DFT results

compound; space group; case; method; remark; ΔH_f [eV/atom]
Zr4SnPN2; P-6m2; -; DFT (PBEsol); -; -1.46
MgNi2Al; Fm-3m; -; BLYP; doubtful: it includes the strain energy of another functional's geometry; -0.47
Sb2STe2; Pm; freestanding sheet, 1 ML; rVV10; -; -0.11
InGa3As2Sb2; Cm; -; PET-OMat-S (machine-learned potential); -; -0.18
Mo2STe3; Pmn21; -; PET-OMat-S (machine-learned potential); doubtful: it includes the strain energy of another functional's geometry; -0.40
CoNi2Cu2; P-3m1; -; DFT (PBEsol); -; 0.02
Bi4TeSeS; P21/m; -; rev-vdW-DF2; -; -0.26
Hf3Zr3GaBi2; P-62m; -; PET-OMAD-S (machine-learned potential); -; -0.44
Cr2Cu2SbS6; C2/m; -; r2SCAN meta-GGA; -; -0.59
Y4Hf2ZrO12; P1; -; DFT (PBEsol); -; -3.71
Cs2SiH6; Fm-3m; -; DFT (PBEsol); -; -0.26
Cs2AgPbBr6; I4/m; -; rev-vdW-DF2; doubtful: it includes the strain energy of another functional's geometry; -1.34
InGa5Se5S; Cm; -; DFT-LDA; doubtful: it includes the strain energy of another functional's geometry; -0.57
Na2Ba6PN; P-3m1; -; DFT (PBEsol); -; -0.40
HfNbWC3; P3m1; -; r²SCAN+D3(BJ); -; -0.59
TiIr; Cmcm; -; SevenNet-l3i5 (machine-learned potential); -; -0.87
Ta4Se7S; Pm; -; rev-vdW-DF2; -; -0.85
W2B3; Imm2; -; r2SCAN meta-GGA; -; -0.30
Mg4Zn3HgF8; R-3m; -; DFT (PBEsol); -; -2.37
Zr2FePtSbAs; Cc; -; MACE-MPA-0 (machine-learned potential); -; -0.74
TiSn2S6; R-3; freestanding sheet, 1 ML; DFT-LDA; -; -0.70
Hf2Nb2C3; C2/m; -; rev-vdW-DF2; doubtful: it includes the strain energy of another functional's geometry; -0.87
Ti2V6C4As3P; Cm; -; HSE06 hybrid DFT; doubtful: it includes the strain energy of another functional's geometry; -0.82
TiGeTe4; Cmc21; freestanding sheet, 1 ML; r²SCAN+D3(BJ); -; -0.34
Pb3SnTeSSe2; C2/m; -; DFT (PBEsol); -; -0.45
Au4Cu; I4/mmm; -; rev-vdW-DF2; doubtful: it includes the strain energy of another functional's geometry; -0.03
W6P5N; P-62m; -; DFT (PBEsol); -; -0.34
VSiTe; P4/nmm; -; DFT-LDA; doubtful: it includes the strain energy of another functional's geometry; -0.37
Ta3Al2C; P4132; -; PET-OMat-S (machine-learned potential); -; -0.46
LaLuB4C4; P4/m; -; SCAN; doubtful: it includes the strain energy of another functional's geometry; -0.50
Cr2Se2ClI; Pmm2; -; r²SCAN+rVV10; -; -1.01
PtNiF2; R-3m; -; HSE06 hybrid DFT; doubtful: it includes the strain energy of another functional's geometry; -1.35